DFT results

| compound | space group | case | lab value | method | remark | result |
|---|---|---|---|---|---|---|
| Ba₃FeTa₂O₉ | P3̄m1, no. 164 | - | - | r²SCAN | - | lattice constant a 5.775 Å; lattice constant c 7.117 Å; density 7.867 g/cm³; mean distance to the nearest neighbour 2.168 Å; shortest distance from Ta to its first shell of neighbours 1.937 Å; longest distance from Ta to its first shell of neighbours 2.080 Å |
| Cu₅Pb | C2/m, no. 12 | - | - | PBEsol | - | formation energy 0.2 eV/atom |
| Y₄Zn₂Al | R3̄m, no. 166 | - | - | AM05 | doubtful: it includes the strain energy of another functional's geometry | formation energy -0.2 eV/atom |
| Ni3Al | Cmmm | - | Ni3Al (L1_2, Pm-3m): shear modulus = 77.8 GPa; Ni3Al (Pm-3m): Young's modulus = 203.1 GPa (polycrystal, 298 K); Ni3Al (γ', Pm-3m): Poisson's ratio = 0.308 (polycrystalline average) | HSE06 | - | density of states within about 0.2 eV of the Fermi level 0.424 states/eV per atom; shear modulus (Hill average) 72.02 GPa; Young's modulus (Hill average) 192.0 GPa; energy relative to the Pm-3m structure 170.0 meV/atom; Poisson's ratio (Hill average) 0.333; longitudinal speed of sound in a polycrystal 6.132 km/s |
| WAu₅ | P6̄2m, no. 189 | - | - | PBEsol | doubtful: two programs disagree under PBEsol | refractive index at 193 nm 1.308 |
| ordered HgS₀.₂Te₀.₈ | Imm2, no. 44 | - | - | GAM | - | calculated band gap 0.0 eV |
| Au₄B | R3̄m, no. 166 | - | - | SCAN | - | calculated band gap 0.0 eV |
| H4GeNCl3 | R3 | - | - | rev-vdW-DF2 | - | elastic constant C33 8.83 GPa; elastic constant C44 10.08 GPa; Poisson's ratio (Hill average) 0.246 |
| Hf₂ZrCo₄Ge₂Si₂ | Immm, no. 71 | - | - | PET-OMat-S (machine-learned potential) | - | shear modulus (Hill average) 99.63 GPa; Young's modulus (Hill average) 250.3 GPa; Poisson's ratio (Hill average) 0.256; longitudinal speed of sound in a polycrystal 5.717 km/s; transverse speed of sound in a polycrystal 3.274 km/s; elastic Debye temperature 445.3 K |
| Zn2SnSiO6 | R3 | - | - | vdW-DF | - | formation energy -1.8 eV/atom |
| Ru₄CoIr₇ | C2, no. 5 | uniaxially strained by -2.4% along [010] | - | LDA | - | calculated band gap 0.0 eV |
| C₉H₅N | P1̄, no. 2 | - | - | HSE06+D3(BJ) | - | calculated smallest direct gap 3.888 eV; hole mass (harmonic mean over directions) 3.055 m_e |
| LaZn₄Ga₂ | Cmmm, no. 65 | 20 GPa | - | r²SCAN | - | lattice constant a 3.996 Å; lattice constant b 13.41 Å; lattice constant c 3.970 Å; density 8.428 g/cm³; mean distance to the nearest neighbour 2.496 Å; shortest distance from La to its first shell of neighbours 3.056 Å |
| SrRhHgGa2 | P4/mmm | - | - | PBEsol+DMFT | - | largest lasting moment of a d shell in the paramagnet 0.053 μB; largest instantaneous moment of a d shell 1.121 μB; mass enhancement of the quasiparticles 1.027 |
| Mo₂WIn₃O₁₂ | C2/m, no. 12 | - | - | PBEsol | - | formation energy -1.8 eV/atom |
| Cs₄IrS₄ | C2/m, no. 12 | uniaxially strained by +3% along [100] | - | PBEsol | not the ground state | magnetic moment 0.3 μB/atom |
| FeCo₃Pt₂Ni₂ | P4̄m2, no. 115 | 4 GPa | - | PBEsol | - | volume 12 Å³/atom |
| PtMoSe₄ | C2/m, no. 12 | - | - | rev-vdW-DF2 | - | density of states within about 0.2 eV of the Fermi level 0.544 states/eV per atom; shear modulus (Hill average) 26.19 GPa; Young's modulus (Hill average) 66.45 GPa; Poisson's ratio (Hill average) 0.269 |
| Sc4RuCo | I422 | at 8 GPa | - | r²SCAN | - | lattice constant a 6.164 Å; lattice constant c 5.627 Å; density 5.279 g/cm³; mean distance to the nearest neighbour 2.672 Å; shortest distance from Sc to its first shell of neighbours 2.672 Å; longest distance from Sc to its first shell of neighbours 2.672 Å |
| MgPb₃S₂SeTe | I4mm, no. 107 | uniaxially strained by -0.8% along [110] | - | r²SCAN | - | lattice constant a 5.990 Å; lattice constant c 25.14 Å; density 6.749 g/cm³; mean distance to the nearest neighbour 2.770 Å; shortest distance from Mg to its first shell of neighbours 2.465 Å; longest distance from Mg to its first shell of neighbours 2.579 Å |
| Ti₂MoSi₂ | P4/mbm, no. 127 | with the lattice vectors of V₂MoSi₂ | - | HSE06 | - | calculated band gap 0.0 eV |
| AlB₄N₅ | I4̄, no. 82 | uniaxially strained by -1.5% along [001] | - | DD-r2SCANH | - | calculated smallest direct gap 7.096 eV |
| Ba₂LiAuIn₄ | Amm2, no. 38 | - | - | r2SCAN+SOC | doubtful: it includes the strain energy of another functional's geometry | formation energy -0.6 eV/atom |
| Ca2NdRuO6 | Fm-3m | - | - | PBEsol+SOC | doubtful | calculated band gap 0.0 eV |